Computed values

crystal; system; method; remark; result
bare, unpassivated amorphous InGaZnO4; "surface Zn atom (bonded to 3 O, and to N of the adsorbate; 1.5 Å below the adsorbate-free surface's top heavy atom; one of 2 alike) beside intact adsorbed SiMe2(NMe2)2, 0.86 nm⁻² coverage"; r2SCAN ΔSCF on r2SCAN+rVV10 geometries; "its lab check passed, but had no case like this; one small patch, and a learned potential made the glass"; "core-level Zn 2p3/2 binding-energy shift (relative to the substrate's own line) 0.32 eV; initial-state part of the Zn 2p3/2 shift (relative to the substrate's own line) 0.31 eV; final-state (screening) part of the Zn 2p3/2 shift (relative to the substrate's own line) 0.01 eV"
adsorbate-free wurtzite-type ZnO(10-10); "surface Zn atom (bonded to 2 O, and to 2 Cl of the adsorbate; 0.2 Å above the adsorbate-free surface's top heavy atom) beside the adsorbed product of the step MoO2Cl* → MoO2* + Cl* (earlier: MoO2Cl2 dissociates at its bond to Cl), 0.75 nm⁻² coverage"; PBEsol ΔSCF on r2SCAN+rVV10 geometries; "its lab check passed, but had no case like this; the product may have lower forms"; core-level Zn 2p3/2 binding-energy shift (relative to the substrate's own line) 0.98 eV